crystal	symmetry	case	theory	remark	result	observed
B2 MgAg	Pm-3m	under 2 GPa pressure	PBE	-	near-Fermi-level density of states (DOS, window half-width ≈ 0.2 eV) 0.270 states/eV per atom; mean magnitude of the group velocity on the Fermi surface 13.33 10⁵ m/s	-
BePbSTe	R3m	-	rev-vdW-DF2	doubtful	near-Fermi-level density of states (DOS, window half-width ≈ 0.2 eV) 0.257 states/eV per atom	-
L12 TiCo3	Pm-3m	-	AM05	-	near-Fermi-level density of states (DOS, window half-width ≈ 0.2 eV) 1.388 states/eV per atom; spin polarization near E$_F$ -36.51 %; maximum site-projected spin moment 0.871 μ_B	-
Si2CGe	Cm	+3.6% shear strain between [010] and [001]	LDA	-	near-Fermi-level density of states (DOS, window half-width ≈ 0.2 eV) 0.131 states/eV per atom	-
tetragonal Ba$_2$AlTaSe$_6$	P4/mmm	under 3 GPa pressure	LDA	-	near-Fermi-level density of states (DOS, window half-width ≈ 0.2 eV) 0.232 states/eV per atom	-
orthorhombic CSi$_5$	Imm2	under 2 GPa pressure	PBEsol	-	near-Fermi-level density of states (DOS, window half-width ≈ 0.2 eV) 0.082 states/eV per atom	-
MoP	P-6m2	-1.6% uniaxial strain along [0001]	RPBE+SOC	-	near-Fermi-level density of states (DOS, window half-width ≈ 0.2 eV) 0.401 states/eV per atom; mean magnitude of the group velocity on the Fermi surface 6.042 10⁵ m/s	-
fcc Cu	-	-	optB86b-vdW	-	near-Fermi-level density of states (DOS, window half-width ≈ 0.2 eV) 0.296 states/eV per atom; mean magnitude of the group velocity on the Fermi surface 11.08 10⁵ m/s; shear modulus (VRH average) 53.48 GPa; E$_{VRH}$ 143.3 GPa; Hill-averaged Poisson ratio 0.340; polycrystalline P-wave velocity 4.937 km s⁻¹	shear modulus 48.3 GPa (293 K, isotropic aggregate), Young's modulus 129.8 GPa (fcc), Poisson's ratio 0.33 (polycrystal, cast), longitudinal speed of sound 5.01 km/s (approximate)
W6GaAl	Pm-3	-	PBE	-	near-Fermi-level density of states (DOS, window half-width ≈ 0.2 eV) 0.392 states/eV per atom	-
tetragonal K$_2$ZrWO$_6$	P4/mmm	-	r²SCAN	-	near-Fermi-level density of states (DOS, window half-width ≈ 0.2 eV) 0.088 states/eV per atom	-
cubic PdNi$_2$Sn	Fm-3m	-	revPBE	-	near-Fermi-level density of states (DOS, window half-width ≈ 0.2 eV) 0.671 states/eV per atom; mean magnitude of the group velocity on the Fermi surface 5.071 10⁵ m/s	-
rhombohedral Pd$_3$Cu$_3$Sn$_2$	R3m	-	r2SCAN+rVV10	-	near-Fermi-level density of states (DOS, window half-width ≈ 0.2 eV) 0.325 states/eV per atom	-
rhombohedral Ti$_2$CN	R-3m	under 2.5 GPa pressure	PBEsol	-	near-Fermi-level density of states (DOS, window half-width ≈ 0.2 eV) 0.319 states/eV per atom; mean magnitude of the group velocity on the Fermi surface 6.189 10⁵ m/s	-
tetragonal GdRuNiSi$_2$	I-4m2	uniaxially strained by +1.5% along [001]	r²SCAN	-	near-Fermi-level density of states (DOS, window half-width ≈ 0.2 eV) 0.425 states/eV per atom; spin polarization near E$_F$ 3.98 %; maximum site-projected spin moment 6.837 μ_B	-
Hf2Zr2C3N	R-3m	+1.6% biaxial strain in the (10-10) plane, other dimensions held	PBE	-	near-Fermi-level density of states (DOS, window half-width ≈ 0.2 eV) 0.175 states/eV per atom; E(ε) − E(0) 11.26 meV per atom; mean biaxial stress (tension positive) 8.761 GPa	-
orthorhombic TiTaCoAl$_3$	Amm2	-	PBEsol	-	near-Fermi-level density of states (DOS, window half-width ≈ 0.2 eV) 0.444 states/eV per atom	-
trigonal FeCoNi	P3m1	-	PBE	-	near-Fermi-level density of states (DOS, window half-width ≈ 0.2 eV) 1.229 states/eV per atom; mean magnitude of the group velocity on the Fermi surface 2.458 10⁵ m/s; spin polarization near E$_F$ -63.75 %; maximum site-projected spin moment 2.412 μ_B	-
Cr3Fe3Sn2	P-6m2	+2% uniaxial strain along [0001]	revTPSS	-	near-Fermi-level density of states (DOS, window half-width ≈ 0.2 eV) 0.632 states/eV per atom; spin polarization near E$_F$ 22.53 %; maximum site-projected spin moment 2.334 μ_B	-
tetragonal MnFeCo	I4mm	uniaxially strained by -1% along [110]	BLYP	doubtful	near-Fermi-level density of states (DOS, window half-width ≈ 0.2 eV) 1.611 states/eV per atom; mean magnitude of the group velocity on the Fermi surface 2.394 10⁵ m/s; spin polarization near E$_F$ -30.12 %; maximum site-projected spin moment 1.994 μ_B; E(ε) − E(0) 0.411 meV per atom; tension-positive uniaxial stress -1.170 GPa	-
tetragonal Co$_2$PtPdSi$_2$	P-4m2	+4.5% uniaxial deformation along [001], cell otherwise fixed	WC	-	near-Fermi-level density of states (DOS, window half-width ≈ 0.2 eV) 0.566 states/eV per atom	-
monoclinic W$_3$Ge$_2$Si$_4$	Cm	under 2 GPa pressure	LDA	-	near-Fermi-level density of states (DOS, window half-width ≈ 0.2 eV) 0.127 states/eV per atom	-
B2 NiAl	Pm-3m	-	r²SCAN	-	near-Fermi-level density of states (DOS, window half-width ≈ 0.2 eV) 0.400 states/eV per atom; mean magnitude of the group velocity on the Fermi surface 7.555 10⁵ m/s; melting temperature 2062 K	melting point 1682 °C (B2, DTA)
cubic CoAl	P2$_1$3	-	PBEsol	-	near-Fermi-level density of states (DOS, window half-width ≈ 0.2 eV) 0.776 states/eV per atom; shear modulus (VRH average) 91.73 GPa; E$_{VRH}$ 235.0 GPa; C$_{11}$ 315.5 GPa; C$_{12}$ 110.1 GPa; C$_{44}$ 85.08 GPa	CoAl (B2, Pm-3m): Young's modulus 300 GPa (250 K)
Mo2PS2	R-3m	-	PBE	-	near-Fermi-level density of states (DOS, window half-width ≈ 0.2 eV) 0.652 states/eV per atom	-
trigonal WHfS$_3$Te	P3m1	under 1 GPa pressure	PBE+D3(BJ)	-	near-Fermi-level density of states (DOS, window half-width ≈ 0.2 eV) 0.387 states/eV per atom	-
CuCl$_2$	-	sheet, in-plane ε$_{xx}$ = ε$_{yy}$ = +1%	PBEsol	-	near-Fermi-level density of states (DOS, window half-width ≈ 0.2 eV) 1.010 states/eV per atom; maximum site-projected spin moment 0.000 μ_B	-
AgGaOTe	R3m	-	LDA	-	near-Fermi-level density of states (DOS, window half-width ≈ 0.2 eV) 0.296 states/eV per atom	-
tetragonal PtGa$_2$	P4/mmm	-	PBE	-	near-Fermi-level density of states (DOS, window half-width ≈ 0.2 eV) 0.399 states/eV per atom; mean magnitude of the group velocity on the Fermi surface 7.653 10⁵ m/s	-
WReSSe$_3$	-	sheet, in-plane ε$_{xx}$ = ε$_{yy}$ = -1.5%	r²SCAN	-	near-Fermi-level density of states (DOS, window half-width ≈ 0.2 eV) 0.362 states/eV per atom	-
trigonal TiCr$_3$Al$_2$C$_2$	P3m1	uniaxially strained by -1.2% along [11-20]	LDA	-	near-Fermi-level density of states (DOS, window half-width ≈ 0.2 eV) 0.594 states/eV per atom	-
Hg2PI	R3m	-	PBE+D3(BJ)	doubtful	near-Fermi-level density of states (DOS, window half-width ≈ 0.2 eV) 0.059 states/eV per atom	-
D023 HfAl$_3$	-	-	optB88-vdW	-	near-Fermi-level density of states (DOS, window half-width ≈ 0.2 eV) 0.283 states/eV per atom	-